Calculations on Cl incorporated on the O sublattice (ClO) (site 2 of 4) in SiGe3O8 in C2, #5 (Cl doping level: 12.5%) with PBEsol yield a unit-cell parameter a of 7.306 Å, a lattice parameter b of 7.391 Å, a unit cell dimension c of 8.005 Å, an average distance from the impurity site to the 2 nearest atoms of 2.527 Å and a relative change in mean atomic volume of 20.88 %.
With PBEsol+D3, we obtain for the neutral Zn vacancy (VZn) (site 1 of 2) in Zn2BeMgS4 in R3m, #160 (supercell size: 32 atoms, reference: pure elements) (remark: doubtful: it includes the strain energy of another functional's geometry) a formation energy E_f of 4.33 eV.